HfSnS$_4$ [P-4m2, No. 115] by PBE (remark: doubtful: it includes the strain energy of another functional's geometry) => energy of formation -0.7 eV/atom
Na$_3$Ni$_3$CrO$_8$ [R-3m, No. 166] by PBE+U => energy of formation -1.5 eV/atom
HfSnO$_4$ [R-3m, No. 166] by PBEsol => energy of formation -2.6 eV/atom
Ta$_2$Se$_3$S, 2D sheet by MS2 (remark: doubtful: it includes the strain energy of another functional's geometry) => energy of formation -0.9 eV/atom
Re2S2SeTe [P3m1] by PBE (remark: doubtful: it includes the strain energy of another functional's geometry) => energy of formation -0.1 eV/atom
LaGe$_2$TaO$_8$ [I-4m2, No. 119] by PBEsol => energy of formation -2.4 eV/atom
In$_2$PAs [P-4m2, No. 115] by PET-OMat-S (machine-learned potential) => energy of formation -0.2 eV/atom
Au$_3$In$_2$Ag [C2/m, No. 12] by PBE (remark: doubtful: it includes the strain energy of another functional's geometry) => energy of formation 0.0 eV/atom
TaVS$_5$ [I4mm, No. 107] by PBEsol => energy of formation -0.4 eV/atom
ZrSi$_5$C$_6$ [P3m1, No. 156] by PBE => energy of formation -0.1 eV/atom
Gd$_4$Co$_7$Ge$_6$ [Im-3m, No. 229] by PBE+U => energy of formation -0.5 eV/atom
Pb$_2$SSe [P4/mmm, No. 123] by PET-OMat-S (machine-learned potential) => energy of formation -0.5 eV/atom